crystal & symmetry & system & theory & remark & result \\
\hline
zinc-blende ZnS & No. 216 & V$_{\mathrm{S}}$–V$_{\mathrm{S}}$ center, charge +2, atom: S with 4 Zn at 2.26 to 2.42 Å, 3.8 Å from the defect & r2SCAN ΔSCF & such values missed their lab check, which had only other elements & E$_B$(S 2p) − E$_B$(S 2p, perfect crystal) 1.06 eV; initial-state term of ΔE$_B$(S 2p) (defective minus perfect crystal) 1.08 eV; ΔE$_B$(S 2p) due to final-state effects (vs. the pristine host) -0.02 eV \\
wurtzite GaN & - & H$_{\mathrm{i}}$–Fe$_{\mathrm{Ga}}$ center, net spin 5 μB at charge +1 and 4 μB at charge 0, in a metastable form at charge +1 & HSE06 hybrid DFT & the carrier changes its orbital on the way; one vibration describes it poorly; such barriers missed their lab check, and real ones can be far lower & electron capture barrier from Marcus theory (initial charge state +1) 0.36 eV; classical barrier to hole trapping by the defect in charge state 0, from configuration-coordinate curves 0.26 eV; Marcus barrier height for hole trapping at the defect with charge 0 0.00 eV \\
monolayer HfS2 on a polar monolayer of CuInP2Se6 & - & √3×√3 on 1×1 cells, rotated by 30°, the polar layer strained to fit, as the polar layer's dipole switches from away from HfS2 to toward it & HSE06-D3(BJ) on r2SCAN+rVV10 geometries & not checked against measurements; probably too large, from the D3 term & area-normalised change in total energy -2.17 meV/Å^2 \\
adsorbed MoF$_6$ on tetragonal MoSi$_2$(112) (Si termination, 14.5 F/nm² preadsorbed) & - & 1.24 nm² cell & optB88-vdW//rev-vdW-DF2 & the same calculation in rev-vdW-DF2 missed its lab check on clean surfaces; the surface itself rearranges; the layer rearranges into a lower form than its reference; it may split as it lands; the layer has a lower arrangement that the search missed; may include a further rebuilding of the surface & energy of adsorption (negative = exothermic) -0.80 eV \\
diamond cubic Si & Fd-3m & Au on Si's site next to interstitial Na, in its lowest form at each charge & HSE06 hybrid DFT & the spin is unsure & (0/1+) charge transition level above the VBM 0.29 eV; shift per unit pressure of the (+1/0) defect level measured from the valence band edge, E$_T$ − E$_V$ -6 meV/GPa; ∂(E$_{CBM}$ − ε(+1/0))/∂P -12 meV/GPa \\
surface decomposition of AlClI$_2$* to AlI$_2$* + Cl* on the Al termination of Ni$_2$Al$_3$(10-11) & - & - & harmonic transition-state theory on optB88-vdW//rev-vdW-DF2 & the same calculation in rev-vdW-DF2 missed its lab check on barriers & log10(k$_1$/s⁻¹), forward step, T = 200 °C 8.3; log10(k$_1$/s⁻¹), forward step, T = 300 °C 9.1; log10(k$_1$/s⁻¹), forward step, T = 400 °C 9.7; log10 of the reverse rate coefficient in s⁻¹ per surface site at 300 °C, for unit coverages of the reacting species 9.7; log10 of the fraction of gas-phase collisions with the surface that lead to reaction at 300 °C 0.0 \\
the reaction CH2NH* → CH2* + NH* on Al/Cu-terminated θ-CuAl2(101) & - & - & r2SCAN+rVV10//rev-vdW-DF2 & not checked against measurements & reaction energy at infinite separation of the adsorbed species -0.40 eV \\
bare tetragonal SrTiO3(001), SrO-ended & - & ordered monolayer of the amine C8H19N (R-NH2 → RNH2*, R = octyl), 3.3 molecules per nm², 1 per cell & optB88-vdW on rev-vdW-DF2 geometries & not checked against measurements & reaction energy per molecule relative to the uncoated surface and gas-phase molecules (negative = favorable) -1.61 eV \\
rearranged form of fluorinated α-Al2O3(1-102), with terminal F and bridging F, after adsorbing 3.3 HF per nm² & - & 1.22 nm² cell & r2SCAN+rVV10 & a rebuilt layer, which a real surface needn't reach; from a provisional projection & mean ICOHP of the intact back bonds to F, O before the modification (lifted surface Al bonded to 1 F of the added atoms) -5.23 eV; mean ICOHP of the intact back bonds to F, O after the modification (lifted surface Al bonded to 1 F of the added atoms) -5.08 eV \\
bare (0001) β-Si$_3$N$_4$ & - & surface N atom (bonded to 2 Si, and to Mg of the adsorbate; 0.3 Å below the adsorbate-free surface's top heavy atom; one of 2 alike) beside reacted MgCp2 (split into C5H5Mg (on N and Si) and C5H5 (on Si)), coverage 0.67 per nm² & r2SCAN+rVV10 & the surface is metastable, as it has a lower form; other products may be lower & shortest N–Si bond 1.67 Å; largest bond length d(N–Si) 1.69 Å; nitrogen–magnesium bond distance to the adsorbate 2.06 Å \\
β-Ga$_2$O$_3$ & No. 12 & S$_{\mathrm{O}}$ defect, on the 4i site with 3 Ga neighbours at a mean 1.91 Å, in the growth that favours it most, with chemical potentials relative to the elements of 0 eV for S and -2.13 eV for O & r2SCAN with HSE06 band edges & a lower state may be missing; an unsure finite-size correction; not checked against measurements & ΔE$_f$(q = +6) with the Fermi energy at the VBM -6.57 eV; ΔE$_f$(q = +4) with the Fermi energy at the VBM -3.89 eV \\
bare anatase-TiO$_2$(101) & - & band of the Mo-O stretch of O bonded to Mo and two Ti (one mode per cell) at the reacting site before the step MoO2Cl* → MoO2* + Cl* (earlier: MoO2Cl2 dissociates at its bond to Cl), 1.2 nm² cell & rev-vdW-DF2 & such values missed their lab check in r2SCAN+rVV10 & harmonic normal-mode frequency 756 cm^-1 \\
adsorbate-free W(110) & - & C atom (bonded to 2 H, C and Zn) of intact adsorbed ZnEt2, coverage 0.88 per nm² & r2SCAN on r2SCAN+rVV10 geometries & at best metastable, as a reacted form is lower & ground-state QTAIM charge of C -0.31 e; q$_{Bader}$(C) with the core hole (hole charge included) -1.13 e; Bader electrons gained by the adsorbate upon core-hole creation (overestimates the charge transfer) 0.60 \\
amorphous Ga-Zn oxide (Ga:Zn = 2:1) & - & O atom (bonded to 3 Ga; 3.69 Å from the defect) (the higher in shift of 2 such) at interstitial H (charge +1; as a hydroxyl; nearest metals Zn at 2.3 Å, Ga at 2.4 Å, Zn at 2.5 Å, Ga at 2.7 Å and Ga at 3.2 Å) & r2SCAN meta-GGA & not checked against measurements; a learned potential made the glass; includes a lasting rearrangement of the glass; without the cell's charged background, about 0.2 eV higher per unit of positive charge; with the core hole its sign may differ & initial-state O 1s binding energy relative to the average for oxygen in the defect-free film 0.60 eV; initial-state oxygen 1s core-electron binding energy minus that of the same atom without the defect 0.06 eV \\
Ta$_5$N$_6$ & No. 193 & Be$_{\mathrm{N}}$ defect & r2SCAN meta-GGA & - & Bader charge on Be 1.19 e; magnetic moment on the Be atom 0 Bohr magnetons; defect relaxation volume 0.4 Å³; minimum Be-N distance 1.80 Å \\
Mg_4 cluster on the bare WC(0001) surface with W as the outermost layer & - & lowest form found, unreacted with the surface & GGA-PBEsol & the same calculation in r2SCAN+rVV10 missed its lab check & binding energy per atom relative to isolated adatoms (positive = bound) 0.24 eV; E$_{form}$ per atom (vs. bulk metal) -0.34 eV; binding energy per atom relative to free atoms (positive = bound) 2.06 eV; fragmentation energy, N → 2 + 2 atoms, both fragments adsorbed 0.43 eV \\
aminated m-HfO$_2$(001) surface with bridging NH$_2$ and bridging OH coverages of 3.8 and 3.8 nm⁻², respectively & - & surface N atom (bonded to 3 H and Hf; 1.0 Å above the adsorbate-free surface's top heavy atom) beside reacted HF (split into F (on Hf) and H (on N)), coverage 0.95 per nm² & r2SCAN+rVV10 & the surface is metastable, as it has a lower form; other products may be lower & shortest N–H bond 1.01 Å; largest bond length d(N–H) 1.02 Å; nitrogen–hafnium bond length 2.38 Å \\
bare Ir(111) & - & C atom (in a molecule with no bond to the surface; bonded to 3 H and Si; one of 6 alike) of intact adsorbed SiMe3(NHSiMe3), coverage 0.98 per nm² & r2SCAN ΔSCF on r2SCAN+rVV10 geometries & not checked against measurements; at best metastable, as a reacted form is lower; the hole is probably overscreened in this small cell & core-level C 1s binding-energy shift (relative to C bonded to 3 H and Si in gaseous SiMe3(NHSiMe3), after adding the adsorbate-free surface's work function) -0.25 eV; final-state (screening) part of the C 1s shift (relative to C bonded to 3 H and Si in gaseous SiMe3(NHSiMe3), after adding the adsorbate-free surface's work function) -1.02 eV \\
TiO$_2$ (anatase, 16 f.u.) with Ti partially replaced by 1 Nd and 1 Ta & - & lowest arrangement found, stress-free, space group P1, the ideal anatase cell's axes a ≤ b & r2SCAN+rVV10 & not checked against measurements; functionals disagree on whether it's polar; the cell is polar, so this may be a frozen ferroelectric's response; includes local shifts around the defects & point-charge polarization with formal ionic charges 5.8 μC/cm² \\
heavily doped Ge (Fd-3m) with Cd substituting for 1.56% of the host atoms (6.8×10²⁰ cm⁻³) & - & periodic array of neutral dopants, at the undoped r2SCAN lattice, no spin-orbit coupling, conduction band edge taken at L & HSE06 on r2SCAN geometries & this method missed its lab check & increase in the optical gap ΔE$_g$,opt (undoped host, equal hole density in jellium) 0.837 eV; hole optical mass in the jellium-doped pure host at equal carrier density 0.315 m₀; unscreened Drude plasma frequency of the pure host with equivalent jellium-compensated hole doping 2.45 eV \\
clean (110) surface of InP & - & reaction SiH3(NiPr2) → SiH3* + NiPr2* (dissociative adsorption), 1.47 nm² cell & r2SCAN+rVV10 & - & d(Si–P) at the TS (bond formed) 2.53 Å; d(N–In) at the TS (bond formed) 2.34 Å; d(Si–N) at the TS (bond cleaved) 2.05 Å; lower-bound estimate of the transition structure's imaginary frequency 189 cm^-1 \\
second transition state in the aqueous cleavage of the B-N bond of B(OH)2-NHBH2 (a cluster model of boron nitride) by water & - & 3 further explicit waters, in pure water, associative path; at this point: 3 H transfers & ωB97M-V/SMD//B3LYP-D4 & - & Wiberg bond index of the B–N bond to the leaving group 0.64; IAO-derived charge of the boron center 0.86 e; IAO charge q(N) of the leaving atom -0.83 e \\
amorphous Ga-Zn oxide (Ga:Zn = 1:1) & - & 12 non-hydroxyl O atoms (those within 4 Å of the defect) at interstitial H (charge +1; as a hydroxyl; nearest metals Ga at 2.4 Å, Zn at 2.5 Å, Ga at 2.6 Å, Zn at 3.1 Å and Zn at 3.1 Å) & r2SCAN meta-GGA & not checked against measurements; a learned potential made the glass; includes a lasting rearrangement of the glass; without the cell's charged background, about 0.2 eV higher per unit of positive charge & mean O 1s binding energy shift in the initial-state approximation, relative to the same atoms without the defect 0.10 eV \\
NiSi$_2$ & No. 225 & F$_{\mathrm{i}}$ defect, most stable site, F next to 8 Si and 6 Ni, F taken from HF with release of H2 & PBEsol on rescaled r2SCAN geometries & not checked against measurements & energy of solution ΔE$_{sol}$ (ZPE not included) 2.26 eV; E$_{sol}$ incl. r2SCAN ZPE 2.18 eV \\
Si$_3$H$_8$(a) → SiH$_3$SiHSiH$_3$(a) + H(a) on Si-terminated t-WSi$_2$(112) predosed to a coverage of 6.4 Br atoms/nm² & - & 1.24 nm² cell & r2SCAN+rVV10//rev-vdW-DF2 & the same calculation in rev-vdW-DF2 missed its lab check on clean surfaces' barriers; the layer has a lower arrangement that the search missed; the surface itself rearranges; the layer rearranges into a higher form than its reference, and a lower one may exist & E$_{TS}$ relative to the gas-phase reactant 0.56 eV; transition-state destabilisation relative to the clean surface, both energies referenced to the gas (positive = less stable) 0.76 eV \\
ZrF$_4$(g) + 3 SiH$_3$CH$_3$(g) → ZrSi$_2$(s) + SiF$_4$(g) + 3 H$_2$(g) + 3 CH$_4$(g) & - & - & rev-vdW-DF2 & this method missed its lab check, putting depositions too far uphill & reaction energy (electronic) -1.94 eV; free energy of reaction, ΔG$_r$, at 200 °C and a partial pressure of 1 bar for each gas -2.98 eV; free energy of reaction, ΔG$_r$, at 300 °C and a partial pressure of 1 bar for each gas -3.21 eV; free energy of reaction, ΔG$_r$, at 400 °C and a partial pressure of 1 bar for each gas -3.45 eV \\
polar orthorhombic HfO$_2$ doped with 3.12% Sr (cation-site basis) with both compensating (1.56%) and uncompensated (1.56%) vacancies on the O sites & - & stress-free, one quasi-random Hf31SrO62 cell, single domain, axis 1 the long one and 3 along the polarization as counted from fluorite & r2SCAN meta-GGA & not checked against measurements & piezoelectric tensor component d$_{33}$ -1.9 pm/V; piezoelectric tensor component d$_{31}$ -3.0 pm/V; piezoelectric tensor component d$_{32}$ -2.1 pm/V; piezoelectric tensor component d$_{15}$ -3.1 pm/V; piezoelectric tensor component d$_{24}$ 6.3 pm/V; effective piezoelectric coefficient d33,f of a clamped film along c -3.45 pm/V \\
amorphous InGaZnO_x (In/Ga/Zn molar ratio 4/1/1) & - & O atom (bonded to 2 In, 1 Ga and 1 Zn; to 2 In and 1 Ga without the defect; 1.76 Å from the defect) at an O vacancy holding one H (charge -1; as H on metal; the missing O was bonded to 2 In, 1 Ga and 1 Zn; nearest metals Zn at 2.0 Å, In at 2.2 Å, In at 2.3 Å, Ga at 2.5 Å and Ga at 3.3 Å) & HSE06 on r2SCAN geometries & such values missed their lab check; a learned potential made the glass; it may ionize in a larger cell; metals trap two of the electrons, and in HSE06 such forms are almost never as stable as charge +1 & ¹⁷O QCC (C_Q) -2.51 MHz \\
amorphous In-Ga oxide (In:Ga = 1:2) & - & O atom (bonded to 1 In and 3 Ga at 1.90 to 2.19 Å), defect-free, quenched sample 7 & LAK on r2SCAN geometries & such values missed their lab check; a learned potential made the glass; the sign means little, as η is near 1 & ¹⁷O QCC (C_Q) 2.55 MHz \\
orthorhombic antipolar HfO$_2$ (space group No. 61, Pbca) containing yttrium on 6.25% of its cation sites and charge-balancing oxygen vacancies on 1.56% of its O sites & - & clamped to the polar phase's (111) plane at -3% biaxial strain, in its own lowest orientation, one quasi-random Hf30Y2O63 cell & r2SCAN+rVV10 & - & mean q$_B$(Y) 2.24 e; mean q$_B$(Hf) 2.72 e; mean q$_B$(O) -1.36 e \\
VN & No. 187 & Sn$_{\mathrm{V}}$ defect, rich limits set by the pure elements or spontaneous vacancies, ignoring other compounds & PBEsol on r2SCAN geometries & not checked against measurements & dissolution energy of Sn from bulk Sn (V-rich) 6.76 eV; dissolution energy of Sn from bulk Sn (N-rich) 4.00 eV \\
zinc-blende ZnTe & - & Mo$_{\mathrm{Zn}}$ defect & r2SCAN+rVV10 with HSE06 band edges & spin-orbit coupling matters here, and is left out; less sure for a partly filled d or f shell & (1+/2+) charge transition level above the VBM 0.40 eV; (1+/2+) charge transition level below the CBM 1.93 eV \\